When Ge substituting for O in Fe2O3 [R-3c] (1 in 24) is calculated with HSE06, the density of states within about 0.4 eV of the Fermi level is 0.030 states/eV per atom, the spin polarisation near the Fermi level is -86.82 %, the net spin moment of the cell is 40 μB and the largest spin moment on one atom is 4.022 μB.

When ScPd₅In₄ [P4/mmm] is calculated with r2SCAN-L, the density of states within about 0.4 eV of the Fermi level is 0.396 states/eV per atom.

When TaMnCo2 [Fm-3m] is calculated with PBEsol, the density of states within about 0.4 eV of the Fermi level is 0.761 states/eV per atom, the spin polarisation near the Fermi level is 17.37 % and the largest spin moment on one atom is 3.267 μB.

When Ta₇Ni₆ [R3̄m] is calculated with HISS, the density of states within about 0.4 eV of the Fermi level is 0.619 states/eV per atom.